Task: estimate the HSE06 result for sulfur incorporated on the oxygen sublattice (site 3 of 3) in BaI2O6 (space group C2/c) (substitution level 1/24).
Answer: length of lattice vector a 12.71 angstrom, unit-cell parameter b 8.450 angstrom, c lattice constant 8.658 angstrom, average distance from the dopant atom to the nearest neighboring atom 2.270 angstrom and volumetric strain based on volume per atom 5.248 %

Task: estimate the LDA result for a neutral vacant cesium site in Cs2ZnSi (space group Cmcm) (32 atoms per supercell) (remark: doubtful: the moment doesn't fit the electron count, so bands are partly filled on this k-mesh).
Answer: computed largest energy gap near the Fermi level 0.622 eV and computed energy gap between occupied and unoccupied states 0.000 eV